DFT results

crystal  space group  functional  remark  result
Ca$_{3}$Cu$_{4}$Zn$_{4}$  I$\bar{4}$3m  r2SCAN meta-GGA  metallic, and in good metals electrons carry most of the heat  Wiedemann–Franz estimate of κ$_{e}$ at T = 300 K 30 W m⁻¹ K⁻¹; bulk-to-shear modulus ratio 2.42; P-wave velocity V$_{P}$ 4.52 km s⁻¹; transverse speed of sound 2.33 km s⁻¹; Debye-averaged speed of sound 2.61 km s⁻¹; Debye temperature θ$_{D}$ 292 K; minimum lattice thermal conductivity 0.72 W m⁻¹ K⁻¹
YRhAu2  I4/mmm  r2SCAN meta-GGA  metallic, and in good metals electrons carry most of the heat  electronic thermal conductivity at 300 K from the Wiedemann–Franz law (PBEsol) 53 W m⁻¹ K⁻¹; bulk-to-shear modulus ratio 2.71; P-wave velocity V$_{P}$ 3.96 km s⁻¹; transverse speed of sound 1.97 km s⁻¹; Debye-averaged speed of sound 2.21 km s⁻¹; Debye temperature θ$_{D}$ 250 K; minimum lattice thermal conductivity 0.64 W m⁻¹ K⁻¹
SrZn$_{2}$Al$_{2}$  I4/mmm  r2SCAN meta-GGA  metallic, and in good metals electrons carry most of the heat  Wiedemann–Franz estimate of κ$_{e}$ at T = 300 K 69 W m⁻¹ K⁻¹; bulk-to-shear modulus ratio 1.38; P-wave velocity V$_{P}$ 5.26 km s⁻¹; transverse speed of sound 3.20 km s⁻¹; Debye-averaged speed of sound 3.53 km s⁻¹; Debye temperature θ$_{D}$ 385 K; minimum lattice thermal conductivity 0.87 W m⁻¹ K⁻¹
Sc$_{3}$RuAg$_{2}$  P4/mmm  r2SCAN meta-GGA  metallic, and in good metals electrons carry most of the heat  Wiedemann–Franz estimate of κ$_{e}$ at T = 300 K 49 W m⁻¹ K⁻¹; bulk-to-shear modulus ratio 2.49; P-wave velocity V$_{P}$ 4.87 km s⁻¹; transverse speed of sound 2.49 km s⁻¹; Debye-averaged speed of sound 2.79 km s⁻¹; Debye temperature θ$_{D}$ 313 K; minimum lattice thermal conductivity 0.78 W m⁻¹ K⁻¹
MgRuZn  Imma  r2SCAN meta-GGA  metallic, and in good metals electrons carry most of the heat  Wiedemann–Franz estimate of κ$_{e}$ at T = 300 K 45 W m⁻¹ K⁻¹; bulk-to-shear modulus ratio 2.20; P-wave velocity V$_{P}$ 5.55 km s⁻¹; transverse speed of sound 2.95 km s⁻¹; Debye-averaged speed of sound 3.30 km s⁻¹; Debye temperature θ$_{D}$ 393 K; minimum lattice thermal conductivity 1.0 W m⁻¹ K⁻¹
ScTi5N6  C2/m  r2SCAN meta-GGA  metallic, and in good metals electrons carry most of the heat  Wiedemann–Franz estimate of κ$_{e}$ at T = 300 K 30 W m⁻¹ K⁻¹; bulk-to-shear modulus ratio 1.44; P-wave velocity V$_{P}$ 10.2 km s⁻¹; transverse speed of sound 6.11 km s⁻¹; Debye-averaged speed of sound 6.76 km s⁻¹; Debye temperature θ$_{D}$ 942 K; minimum lattice thermal conductivity 2.7 W m⁻¹ K⁻¹
ordered ScSe$_{0.25}$S$_{0.75}$  P6$_{3}$/mmc  r2SCAN meta-GGA  metallic, and in good metals electrons carry most of the heat  Wiedemann–Franz estimate of κ$_{e}$ at T = 300 K 13 W m⁻¹ K⁻¹; bulk-to-shear modulus ratio 1.71; P-wave velocity V$_{P}$ 6.71 km s⁻¹; transverse speed of sound 3.85 km s⁻¹; Debye-averaged speed of sound 4.28 km s⁻¹; Debye temperature θ$_{D}$ 483 K; minimum lattice thermal conductivity 1.2 W m⁻¹ K⁻¹
Co$_{3}$Ru  P$\bar{6}$m2  r2SCAN meta-GGA  metallic, and in good metals electrons carry most of the heat  electronic thermal conductivity at 300 K from the Wiedemann–Franz law (PBEsol) 46 W m⁻¹ K⁻¹; bulk-to-shear modulus ratio 2.15; P-wave velocity V$_{P}$ 6.26 km s⁻¹; transverse speed of sound 3.36 km s⁻¹; Debye-averaged speed of sound 3.75 km s⁻¹; Debye temperature θ$_{D}$ 494 K; minimum lattice thermal conductivity 1.4 W m⁻¹ K⁻¹
ScO  Fm-3m  r2SCAN meta-GGA  metallic, and in good metals electrons carry most of the heat  electronic thermal conductivity at 300 K from the Wiedemann–Franz law (PBEsol) 31 W m⁻¹ K⁻¹; bulk-to-shear modulus ratio 1.76; P-wave velocity V$_{P}$ 8.57 km s⁻¹; transverse speed of sound 4.87 km s⁻¹; Debye-averaged speed of sound 5.41 km s⁻¹; Debye temperature θ$_{D}$ 725 K; minimum lattice thermal conductivity 2.1 W m⁻¹ K⁻¹
NiPt$_{2}$Zn  Cmmm  r2SCAN meta-GGA  metallic, and in good metals electrons carry most of the heat  Wiedemann–Franz estimate of κ$_{e}$ at T = 300 K 78 W m⁻¹ K⁻¹; bulk-to-shear modulus ratio 2.55; P-wave velocity V$_{P}$ 4.55 km s⁻¹; transverse speed of sound 2.31 km s⁻¹; Debye-averaged speed of sound 2.59 km s⁻¹; Debye temperature θ$_{D}$ 323 K; minimum lattice thermal conductivity 0.90 W m⁻¹ K⁻¹
Y5SnTe4  I4/m  r2SCAN+rVV10  metallic, and in good metals electrons carry most of the heat  electronic thermal conductivity at 300 K from the Wiedemann–Franz law (r2SCAN) 23 W m⁻¹ K⁻¹; bulk-to-shear modulus ratio 1.90; P-wave velocity V$_{P}$ 4.26 km s⁻¹; transverse speed of sound 2.37 km s⁻¹; Debye-averaged speed of sound 2.64 km s⁻¹; Debye temperature θ$_{D}$ 255 K; minimum lattice thermal conductivity 0.53 W m⁻¹ K⁻¹
BaIn$_{5}$  P6/mmm  r2SCAN meta-GGA  metallic, and in good metals electrons carry most of the heat  Wiedemann–Franz estimate of κ$_{e}$ at T = 300 K 17 W m⁻¹ K⁻¹; bulk-to-shear modulus ratio 2.46; P-wave velocity V$_{P}$ 2.82 km s⁻¹; transverse speed of sound 1.45 km s⁻¹; Debye-averaged speed of sound 1.62 km s⁻¹; Debye temperature θ$_{D}$ 156 K; minimum lattice thermal conductivity 0.33 W m⁻¹ K⁻¹